Calculated properties

PET-OMat-S (machine-learned potential) gives the (001) face of Ca1 Ge1 Pt1 in P2₁3 (6.4 Å film) an E_surf of 0.9 J/m^2.
HISS predicts that Ge3 Pu1 in Pm-3m (remark: not the ground state) has an electronic DOS in a window of about ±0.2 eV centered on the Fermi energy of 0.502 states/eV per atom, a spin polarisation of the electronic states near the Fermi level of 23.73 % and a largest single-site spin moment (m_max) of 4.670 μ_B.
DFT (LDA) gives a two-dimensional crystal of Bi1 Se4 Te1 in P-1 (2 layers) (remark: doubtful: the cells may differ in a second way, such as a distortion that only some of them made, so their differences needn't come from the stated change) an electronic DOS in a window of about ±0.2 eV centered on the Fermi energy of 0.446 states/eV per atom.
DFT-PBEsol predicts that Br1 Cl1 Cs2 F12 in R-3 (remark: doubtful) has a hole effective mass (harmonic mean over directions) of 8.596 m₀.
rVV10 predicts that a neutral Se vacancy (site 1 of 6) in TaSn3S2Se6 in P3m1 (48-atom cell) (remark: doubtful: the average over energy may be far from the value at the Fermi level itself, and can even change the other way) has an electronic DOS in a window of about ±0.4 eV centered on the Fermi energy of 0.226 states/eV per atom.
DFT-HSE06 predicts that the point defect Hf_Mg in MgSiO₃ post-perovskite (1 in 12) has a unit-cell parameter a of 2.685 Å, a unit cell dimension b of 9.244 Å, a cell length c of 6.667 Å, a ⟨dNN⟩ (dopant site, 8-fold coordination) of 2.272 Å and an atomic volume change ΔΩ/Ω0 of 2.276 %.
DFT (LDA) gives the (010) surface of In2AlN2P in Imm2 (7.5 Å film) an electronic DOS in a window of about ±0.2 eV centered on the Fermi energy of 0.309 states/eV per atom.
DFT-HSE06 predicts that the (11-20) face of Ag1 Ba1 Pd1 Zn1 in R3m (9.0 Å film) (remark: doubtful: it includes the strain energy of another functional's geometry) has an E_surf of 0.6 J/m^2.
v2-sregTM predicts that Al1 As1 Zr4 in P4/mcc has an electronic DOS in a window of about ±0.4 eV centered on the Fermi energy of 0.659 states/eV per atom.
DFT (LDA) gives the (010) surface of In4PAs3 in Cm (8.5 Å film) an electron affinity (EA) of 4.2 eV.
HSEsol predicts that the (010) face of Bi1 Co1 Zr3 in P2₁/m (7.9 Å film) has an electronic DOS in a window of about ±0.2 eV centered on the Fermi energy of 0.579 states/eV per atom.
WC predicts that Al4 Mg1 Sr1 in P6/mmm (remark: doubtful: it includes the strain energy of another functional's geometry) has a ΔHf of -0.1 eV/atom.